Simulation summary

At the r²SCAN level, a (110) slab of NaCl-type tin monoselenide (film 18.9 angstroms in thickness) shows a mean distance to the nearest neighbour of 2.872 Å, a distance between the film's outermost nuclei of 16.99 Å and a shortest distance between two atoms of 2.804 Å.

According to GGA-PBEsol, a (110) slab of V3Ta2CN4 (I4/mmm, tetragonal) (film 8.4 angstroms in thickness) has a mean distance to the nearest neighbour of 2.032 Å, a distance between the film's outermost nuclei of 6.744 Å and a shortest distance between two atoms of 1.918 Å.

According to GGA-PBE, a (111) slab of NaTl-type ZnLi (film 17.8 angstroms in thickness) has a mean distance to the nearest neighbour of 2.621 Å, a distance between the film's outermost nuclei of 16.91 Å and a shortest distance between two atoms of 2.569 Å.

At the GGA-PBEsol level, a (100) slab of tetragonal hafnia (film 8.9 angstroms in thickness) shows a mean distance to the nearest neighbour of 2.051 Å, a distance between the film's outermost nuclei of 7.269 Å and a shortest distance between two atoms of 2.005 Å.

According to GGA-PBEsol, a (100) slab of LaSi2TaO8 (I-4m2, tetragonal) (film 10.3 angstroms in thickness) has a mean distance to the nearest neighbour of 1.732 Å, a distance between the film's outermost nuclei of 9.247 Å and a shortest distance between two atoms of 1.592 Å.

At the r²SCAN level, a (001) slab of AlGaS3 (C2/m, monoclinic) (film 6.8 angstroms in thickness) shows a mean distance to the nearest neighbour of 2.232 Å, a distance between the film's outermost nuclei of 5.569 Å and a shortest distance between two atoms of 2.206 Å.

At the r2SCAN+D3(BJ) level, a sheet of VSnSe4 (P2/m) (2 layers) shows a mean distance to the nearest neighbour of 2.553 Å, a height between the outermost atoms of 9.141 Å and a mean spacing of the layers of 6.027 Å.

According to GGA-PBEsol, the (11-20) surface of Al2O3 (R-3) (9.6 Å film) has a mean distance to the nearest neighbour of 1.816 Å, a distance between the film's outermost nuclei of 9.096 Å and a shortest distance between two atoms of 1.711 Å.

According to GGA-PBEsol, a (100) slab of rutile molybdenum dioxide (P42/mnm, tetragonal) (film 11.5 angstroms in thickness) has a mean distance to the nearest neighbour of 1.939 Å, a distance between the film's outermost nuclei of 11.21 Å and a shortest distance between two atoms of 1.866 Å.

According to GGA-PBEsol, a (010) slab of ordered W0.5Mo0.5 (Cmme, orthorhombic) (film 4.4 angstroms in thickness) has a mean distance to the nearest neighbour of 2.562 Å, a distance between the film's outermost nuclei of 2.081 Å and a shortest distance between two atoms of 2.518 Å.

According to GGA-PBEsol, a (10-10) slab of CoRh (P63/mmc, hexagonal) (film 6.8 angstroms in thickness) has a mean distance to the nearest neighbour of 2.485 Å, a distance between the film's outermost nuclei of 5.780 Å and a shortest distance between two atoms of 2.453 Å.

At the LDA level, the (010) surface of InAl4As4Sb (Imm2) (6.2 Å film) shows a mean distance to the nearest neighbour of 2.480 Å, a distance between the film's outermost nuclei of 4.834 Å and a shortest distance between two atoms of 2.432 Å.

According to GGA-PBE, the (11-20) surface of TiS (P-6m2) (8.2 Å film) has a mean distance to the nearest neighbour of 2.431 Å, a distance between the film's outermost nuclei of 6.912 Å and a shortest distance between two atoms of 2.401 Å.

At the GGA-PBE level, the (11-20) surface of C3Si (R3m) (5.7 Å film) shows a mean distance to the nearest neighbour of 1.523 Å, a distance between the film's outermost nuclei of 4.793 Å and a shortest distance between two atoms of 1.389 Å.

According to GGA-PBEsol, a (11-20) slab of SnGeSeTe (R3m, rhombohedral) (film 4.2 angstroms in thickness) has a mean distance to the nearest neighbour of 2.658 Å, a distance between the film's outermost nuclei of 2.124 Å and a shortest distance between two atoms of 2.554 Å.

At the GGA-PBEsol level, the (100) surface of ZrTiSi2 (Pmn21) (3.7 Å film) shows a mean distance to the nearest neighbour of 2.507 Å, a distance between the film's outermost nuclei of 2.090 Å and a shortest distance between two atoms of 2.395 Å.

According to GGA-PBEsol, a (010) slab of ordered W0.75Mo0.25 (Cmmm, orthorhombic) (film 6.7 angstroms in thickness) has a mean distance to the nearest neighbour of 2.667 Å, a distance between the film's outermost nuclei of 4.321 Å and a shortest distance between two atoms of 2.662 Å.

According to GGA-PBE, the (11-20) surface of In2PAs (R3m) (8.6 Å film) has a mean distance to the nearest neighbour of 2.583 Å, a distance between the film's outermost nuclei of 7.173 Å and a shortest distance between two atoms of 2.549 Å.

At the GGA-PBE level, a (10-10) slab of BiLi5 (R32, rhombohedral) (film 4.5 angstroms in thickness) shows a mean distance to the nearest neighbour of 2.776 Å, a distance between the film's outermost nuclei of 4.738 Å and a shortest distance between two atoms of 2.675 Å.

According to GGA-PBE, a (100) slab of NiCo3Pd2O6 (C2/m, monoclinic) (film 21.4 angstroms in thickness) has a mean distance to the nearest neighbour of 1.896 Å, a distance between the film's outermost nuclei of 20.00 Å and a shortest distance between two atoms of 1.839 Å.

At the GGA-PBE level, the (010) surface of Y2ScNbO7 (Cm) (14.4 Å film) shows a mean distance to the nearest neighbour of 1.965 Å, a distance between the film's outermost nuclei of 13.02 Å and a shortest distance between two atoms of 1.820 Å.

According to GGA-PBE, the (11-20) surface of InAl4P3As2 (R3m) (4.0 Å film) has a mean distance to the nearest neighbour of 2.359 Å, a distance between the film's outermost nuclei of 2.684 Å and a shortest distance between two atoms of 2.303 Å.

According to GGA-PBE, a (11-20) slab of ordered Mg0.5Zn0.5Se (R3m, rhombohedral) (film 8.3 angstroms in thickness) has a mean distance to the nearest neighbour of 2.464 Å, a distance between the film's outermost nuclei of 6.744 Å and a shortest distance between two atoms of 2.405 Å.

According to GGA-PBEsol, the (110) surface of Fe2RhCo (P4/mmm) (6.1 Å film) has a mean distance to the nearest neighbour of 2.437 Å, a distance between the film's outermost nuclei of 4.104 Å and a shortest distance between two atoms of 2.356 Å.

According to GGA-PBE, a (110) slab of Cu2Co (Fm-3m, cubic) (film 9.8 angstroms in thickness) has a mean distance to the nearest neighbour of 2.372 Å, a distance between the film's outermost nuclei of 8.153 Å and a shortest distance between two atoms of 2.348 Å.

At the GGA-PBE level, a (0001) slab of ilmenite zinc metastannate (film 9.5 angstroms in thickness) shows a mean distance to the nearest neighbour of 1.999 Å, a distance between the film's outermost nuclei of 7.431 Å and a shortest distance between two atoms of 1.912 Å.

According to GGA-PBEsol, a (110) slab of SnCoAg2 (F-43m, cubic) (film 4.5 angstroms in thickness) has a mean distance to the nearest neighbour of 2.620 Å, a distance between the film's outermost nuclei of 2.596 Å and a shortest distance between two atoms of 2.549 Å.

At the r²SCAN level, a (001) slab of rock-salt indium(III) nitride (Fm-3m, cubic) (film 9.3 angstroms in thickness) shows a mean distance to the nearest neighbour of 2.316 Å, a distance between the film's outermost nuclei of 6.977 Å and a shortest distance between two atoms of 2.313 Å.

According to PBE+D3(BJ), a sheet of Sb4S5Se (Cm) (2 layers) has a mean distance to the nearest neighbour of 2.699 Å, a height between the outermost atoms of 15.81 Å and a mean spacing of the layers of 9.166 Å.

At the PBE+D3(BJ) level, a free-standing 2D crystal of ZnPbSe2 (R3m, rhombohedral) (2 layers thick) shows a mean distance to the nearest neighbour of 2.592 Å, a height between the outermost atoms of 12.92 Å and a mean spacing of the layers of 7.942 Å.

According to PBE+D3(BJ), a free-standing 2D crystal of Sn2TiS6 (C2/m, monoclinic) (1-layer) has a mean distance to the nearest neighbour of 2.504 Å, a height between the outermost atoms of 2.983 Å, a lattice constant a of 3.569 Å and a lattice constant b of 18.76 Å.

At the GGA-PBE level, the (11-20) surface of Ti2C (R-3m) (6.2 Å film) shows a mean distance to the nearest neighbour of 2.045 Å, a distance between the film's outermost nuclei of 4.595 Å and a shortest distance between two atoms of 2.004 Å.